Calculated properties

Calculations on the reaction MoCl5 → MoCl4* + Cl* at a full inhibitor layer of butanal (bound by butanal + H* → C4H9O*; 3.0 per nm²), less one molecule per cell, on m-ZrO2(-111) hydroxylated with 4.5 bridging OH nm⁻² (10 Pa gas pressure, 1.33 nm² cell) with transition-state theory on optB88-vdW//r2SCAN+rVV10 (remark: not checked against measurements; an unconfirmed saddle; the true top may be higher; with estimated vibrations) yield a log10 of the reaction probability at 400 °C of 0.0.

With ωB97M-V//r2SCAN+rVV10, we obtain for the reaction [C3H7O]* + HfCl4 → Cl* + [C3H7O]HfCl3 at a full inhibitor layer of isopropanol (bound by iPrOH + OH* → C3H7O* + H2O; 5.0 per nm²) on amorphous HfO2 with 6.7 OH/nm² (supercell area of 1.19 nm²) (remark: not checked against measurements; one patch of a glass that a learned potential made; other bonds change too; the top may be a constrained point on the way into the layer) a transition-state level, with the zero of energy at the separated reactants of 0.26 eV.

With transition-state theory on r2SCAN+rVV10, we obtain for the reaction Ru(acac)2(CO)2 → Ru(acac)(CO)2* + acac* (Ru(acac)2(CO)2 = bis(acetylacetonato)dicarbonylruthenium) on clean copper (111) surface (10 Pa gas pressure, 1.48 nm² cell) (remark: this method missed its lab check on sticking probabilities; a higher saddle may lie on the way; the adsorbed molecule has a nearly broken bond) an activation energy for reaction out of the adsorbed state from the Arrhenius equation at 250 °C of 0.16 eV, a log10 of the first-order pre-exponential factor for reaction of the adsorbed species in s⁻¹ at 250 °C of 12.6, a log10 of the first-order rate constant for reaction of the adsorbed species, in s⁻¹, at 250 °C of 11.0 and a log10 of the site-normalised forward rate (s⁻¹) at 250 °C, reverse step neglected of 4.1.

Calculations on the reaction O-H* + AlHMe2 → O-AlHMe* + CH4 (AlHMe2 = hydridodimethylaluminium) on amorphous SiO2 with 4.1 OH per nm² (1.45 nm² cell, gas at 10 Pa) with transition-state theory on HSE06-D3(BJ)//r2SCAN+rVV10 (remark: r2SCAN+rVV10 missed its lab check on sticking probabilities; one patch of a glass that a learned potential made; the slab has a lower form) yield an activation energy for reaction out of the adsorbed state from the Arrhenius equation at 250 °C of 0.30 eV, a log10 of the first-order rate constant for reaction of the adsorbed species, in s⁻¹, at 250 °C of 9.5, a log10 of the back-reaction rate constant in s⁻¹ at 250 °C of 1.4 and a log10 of the reaction probability at 250 °C of 0.0.

Calculations on the initial uptake of HfCl4 with no inhibitor on bare Cu(111) vs. GaN(0001) with θ(OH) = 0.75 and θ(H2O) = 0.25 per top Ga atom (precursor pressure at the surface 10 Pa) with transition-state theory on optB88-vdW//r2SCAN+rVV10 (no better than guessing on published processes) (remark: r2SCAN+rVV10 missed its lab check on sticking probabilities; first steps on ideal surfaces, not a film's selectivity; the limits are for a further step that takes 1 s or no time; the slab has a lower form; this approach missed its lab check on selectivity; uptake on GaN may be too high) yield a lower limit of log10 of the uptake-rate ratio Cu(111)/GaN at 150 °C of -8.1, a lower limit of log10 of the uptake-rate ratio Cu(111)/GaN at 250 °C of -9.6, a lower limit of log10 of the uptake-rate ratio Cu(111)/GaN at 350 °C of -10.6, an upper limit of the log10 uptake-rate ratio Cu(111)/GaN at 150 °C of 0.0, an upper limit of the log10 uptake-rate ratio Cu(111)/GaN at 250 °C of 0.0 and an upper limit of the log10 uptake-rate ratio Cu(111)/GaN at 350 °C of 0.0.

Calculations on H2 adsorbed on amorphous WO3 with 4.1 OH per nm² (a model of tungsten's native oxide), carrying the product of O-H* + Ru(dmbd)(CO)3 → O-Ru(CO)3(dmbd·H)* (supercell area of 1.46 nm²) with transition-state theory on r2SCAN+rVV10 (remark: not checked against measurements; one patch of a glass that a learned potential made) yield an Arrhenius activation energy of molecular desorption at 250 °C of 0.01 eV, a log10 A (s⁻¹), molecular desorption, 250 °C of 13.1, a 250 °C rate constant for desorption as the intact molecule, as log10(k/s⁻¹) of 13.0, a 350 °C rate constant for desorption as the intact molecule, as log10(k/s⁻¹) of 13.0 and a 450 °C rate constant for desorption as the intact molecule, as log10(k/s⁻¹) of 13.0.

With transition-state theory on optB88-vdW//r2SCAN+rVV10, we obtain for (cyclopentadienyl)tris(dimethylamido)hafnium adsorbed on a full inhibitor layer of butyl(dimethylamino)dimethylsilane (bound by SiMe2(nBu)(NMe2) → SiC8H20N* + ½ H2; 1.9 per nm²), less one molecule per cell, on clean ruthenium (0001) surface (10 Pa gas pressure, 1.57 nm² cell) (remark: not checked against measurements; with estimated vibrations) a log10 θ_mol,eq (fractional, non-reactive) at 250 °C of -2.0.

With optB88-vdW//r2SCAN+rVV10, we obtain for H2 adsorbed on a full inhibitor layer of (dimethylamino)dimethyl(octyl)silane (bound by SiMe2(nOct)(NMe2) → SiC12H28N* + ½ H2; 1.1 per nm²) on TiN (100), bare (supercell area of 1.78 nm²) (remark: r2SCAN+rVV10 missed its lab check on layers' densities and losses; the reference surface relaxed to a lower form) an energy change on adsorption of the intact molecule (negative if bound) of -0.03 eV.

With r2SCAN+rVV10, we obtain for MoO2Cl2 adsorbed on θ-TaN(0001), with a full layer of NH in the places of the next N (0.89 nm² cell) (remark: crowded by its periodic images; the adsorbed molecule is an ion) a change in the surface-normal dipole moment per cell on adsorption, positive if its positive end is on the vacuum side of -0.92 e Å, a Δφ on adsorption of 1.89 eV, a zero-point vibrational energy correction to E_ads of -0.01 eV and a harmonic adsorption entropy at 250 °C and 1 bar of -153 J/(mol K).

Calculations on the reaction [C4H7O]* + Mo(cht)(CO)3 → [C4H7O]Mo(cht)(CO)2* + CO (Mo(cht)(CO)3 = tricarbonyl(cycloheptatriene)molybdenum) at a full inhibitor layer of butanal (bound by butanal → C4H7O* + ½ H2; 4.0 per nm²) on clean tungsten (110) surface (supercell area of 1.48 nm²) with rev-vdW-DF2//r2SCAN+rVV10 (remark: not checked against measurements; a spectator ligand has slipped on or left its metal; an unconfirmed saddle; the top may be a constrained point on the way into the layer) yield a transition-state level, with the zero of energy at the separated reactants of 2.09 eV and an activation energy from the adsorbed state of 2.53 eV.

Calculations on the reaction N-H* + Hf(NMe2)4 → N-Hf(NMe2)3* + HNMe2 (Hf(NMe2)4 = tetrakis(dimethylamido)hafnium) at a full inhibitor layer of pinacolborane (bound by HBpin + H* → BC6H12O2* + H2; 1.7 per nm²), less one molecule per cell, on a-Si3N4 with an areal density of 4.3 per nm² for NH2 and 4.3 per nm² for NH (supercell area of 1.16 nm²) with r2SCAN+rVV10 (remark: not checked against measurements; crowded by its periodic images; its edge-sharing tetrahedra may be unusually reactive; one patch of a glass that a learned potential made; the slab has a lower form) yield an activation energy from the adsorbed state of 0.22 eV.

Calculations on the reaction C3H9OSi* + H* → C3H10OSi at a full inhibitor layer of (dimethylamino)trimethylsilane (bound by SiMe3(NMe2) + H* → SiC3H9* + C2H7N; 2.8 per nm²) on ZnO(0001) (wurtzite, hydroxylated, bridging OH 5.6/nm²) (supercell area of 1.44 nm²) with transition-state theory on optB88-vdW//r2SCAN+rVV10 (remark: r2SCAN+rVV10 missed its lab check on layers' densities and losses; the polar slab has an unscreened field; the saddle may be that of another motion) yield a kB T² d ln k_fwd/dT at 250 °C of 1.41 eV, a log10 of the first-order rate constant of the forward reaction in s⁻¹ at 250 °C of -0.3 and a log10 of the back-reaction rate constant in s⁻¹ at 250 °C of 9.4.